DFT-PBEsol run on Ga5AlN6 in R3, biaxially strained by -2.4% in the (0001) plane, cell otherwise fixed finished: hole effective mass (harmonic mean over directions) = 0.541 mₑ, average in-plane stress (tensile positive) = -12.79 GPa
PBEsol+D3(BJ) run on CsCu2Br3 in Cmcm finished: hole effective mass (harmonic mean over directions) = 1.569 mₑ
DFT-PBE run on wurtzite aluminum nitride in P63mc, uniaxial strain ∥ [11-20]: -3% finished: hole effective mass (harmonic mean over directions) = 0.821 mₑ, strain energy E_s = 10.20 meV/atom, uniaxial stress σ (positive in tension) = -10.33 GPa
PBE+D3(BJ) run on tungsten sulfoselenide in P-3m1, uniaxial strain ∥ [1-100]: -1.2% finished: hole effective mass (harmonic mean over directions) = 0.729 mₑ, strain energy E_s = 1.926 meV/atom, uniaxial stress σ (positive in tension) = -2.706 GPa
DFT-PBEsol run on ordered Sc0.75Ga0.25N in R-3m, uniaxial strain ∥ [11-20]: +1.5% (remark: doubtful: the gap is so narrow that the bands may be inverted) finished: hole effective mass (harmonic mean over directions) = 0.612 mₑ
r2SCAN+D3(BJ) run on GaS in R3m finished: hole effective mass (harmonic mean over directions) = 0.424 mₑ
rev-vdW-DF2 run on PbMgSe2 in R3m finished: hole effective mass (harmonic mean over directions) = 0.886 mₑ
PBE+D3(BJ) run on t-selenium finished: hole effective mass (harmonic mean over directions) = 0.235 mₑ; vs expt.: hole mass 1.4 m_e (trigonal, density-of-states)
DFT-PBE run on Y2Ga2AlInN6 in P1, +1.6% biaxial strain in the (001) plane finished: hole effective mass (harmonic mean over directions) = 1.565 mₑ, strain energy E_s = 5.477 meV/atom, average in-plane stress (tensile positive) = 3.843 GPa
LAK run on AlB3N2P2 in R3m, at a pressure of 3 GPa finished: hole effective mass (harmonic mean over directions) = 0.386 mₑ
rev-vdW-DF2 run on H2SeO3 in P1 (remark: doubtful) finished: hole effective mass (harmonic mean over directions) = 2.923 mₑ
DFT-PBEsol run on ordered BaZr0.5Ti0.5O3 in P4/mmm, uniaxial strain ∥ [001]: +1.5% (remark: doubtful) finished: hole effective mass (harmonic mean over directions) = 1.118 mₑ
DFT-PBE run on ScSbTe3, ultrathin sheet finished: hole effective mass (harmonic mean over directions) = 0.522 mₑ
rSCAN run on Y2In3N5 in I4/mmm finished: hole effective mass (harmonic mean over directions) = 0.649 mₑ
DFT-PBE run on ordered In0.5Ga0.5AlO3 in Cm finished: hole effective mass (harmonic mean over directions) = 2.694 mₑ
DFT-PBEsol run on ordered Cd0.5Zn0.5S0.75Se0.25 in R3m, uniaxial strain ∥ [0001]: -1.5% finished: hole effective mass (harmonic mean over directions) = 0.321 mₑ, strain energy E_s = 1.582 meV/atom, uniaxial stress σ (positive in tension) = -1.381 GPa
PW91 run on KPb2PCl2 in P-6m2 finished: hole effective mass (harmonic mean over directions) = 0.615 mₑ
rVV10 run on scheelite strontium tungstate in I41/a finished: hole effective mass (harmonic mean over directions) = 2.429 mₑ
DFT-PBEsol run on Pb2TlNbO6 in Amm2 (remark: doubtful) finished: hole effective mass (harmonic mean over directions) = 1.040 mₑ
DFT (LDA) run on KAlZr2O6 in Amm2 (remark: doubtful) finished: hole effective mass (harmonic mean over directions) = 2.336 mₑ
DFT-PBEsol run on ordered Cd0.5Mg0.5Te in P3m1 finished: hole effective mass (harmonic mean over directions) = 0.296 mₑ
DFT-PBEsol run on tetragonal zirconia, +1% uniaxial deformation along [001], cell otherwise fixed (remark: doubtful) finished: hole effective mass (harmonic mean over directions) = 1.221 mₑ
DFT-PBEsol run on BaAl2HfO6 in P4/mmm, at a pressure of 10 GPa (remark: doubtful) finished: hole effective mass (harmonic mean over directions) = 2.028 mₑ
SCAN run on ordered W0.5Mo0.5O3 in P4mm (remark: doubtful) finished: hole effective mass (harmonic mean over directions) = 1.626 mₑ